Computed values

Within DFT (LDA), Sr$_2$IrZnC in P4/mmm is found to have an electronic DOS in a window of about ±0.2 eV centered on the Fermi energy of 0.505 states/eV per atom.
Within DFT (r2SCAN), Sr$_2$SH$_2$ in P-3m1 (in the unit cell of Ba$_2$SH$_2$) (remark: doubtful: two programs disagree under PBEsol) is found to have a computed bandgap of 2.43 eV.
MgSnO$_3$ in P2$_1$/m (-3% biaxial strain parallel to (001)) was studied in MACE-MPA-0+D3(BJ) (machine-learned potential), where its volume equals 13.3 Å³ per atom.
Within DFT (PBEsol), scheelite-type LuVO$_4$ is found to have a ΔE$_f$ of -3.05 eV per atom.
Within hybrid DFT (HSE06), Cd$_2$ScPd$_2$ in C2/m is found to have a volume of 18.1 Å³ per atom.
K$_2$InLiTeSe in I2$_1$2$_1$2$_1$ was studied in hybrid DFT (HSE06), where its conduction-band effective mass equals 0.31 m₀.
Within HISS, TiHg in P4/nmm (remark: doubtful) is found to have an electronic DOS in a window of about ±0.2 eV centered on the Fermi energy of 0.493 states/eV per atom and a mean Fermi velocity ⟨v$_F$⟩ of 4.553 10⁵ m/s.
Within SOGGA, ordered CdS$_{0.4}$Se$_{0.6}$ in Imm2 is found to have a volume of 26.5 Å³ per atom.
Within PBEsol+DMFT, ZnAg$_2$TiS$_4$ in I-4 is found to have a max. long-lived d moment (PM state) of 0.027 μ_B and a largest equal-time local magnetic moment of any d shell of 1.475 μ_B.
Within hybrid DFT (HSE06), Ni$_2$Co$_3$Pd in P-6m2 (remark: doubtful: the run may have ended in a false, metastable or unconverged electronic or spin state) is found to have a magnetization M of 1.26 μB per atom.
Cs4TlBr5 in I4 was studied in hybrid DFT (HSE06), where its computed direct band gap equals 4.867 eV.
AgTlSnCl$_6$ in P312 was studied in DD-r²SCANH, where its computed bandgap equals 4.42 eV.
ordered Cs$_{0.5}$K$_{0.5}$SbS$_{0.5}$Se$_{1.5}$ in P1 (-1.5% biaxial strain parallel to (001)) was studied in r²SCAN+D3(BJ)-ATM, where its orientationally averaged electronic relative permittivity ε$_r$,∞ equals 5.222 and its directionally averaged long-wavelength refractive index equals 2.285.
Nb2PtNi in I4/mmm was studied in PET-OMat-S (machine-learned potential), where its volume equals 15.5 Å³ per atom.
Lu$_2$AsBi in R-3m (in the unit cell of La$_2$AsBi) was studied in MACE-MPA-0 (machine-learned potential) (remark: without LO-TO splitting), where its highest-frequency Γ mode without LO–TO splitting equals 120 1/cm.
NbCuSn in P6$_3$/mmc was studied in DFT (r2SCAN), where its computed bandgap equals 0.00 eV.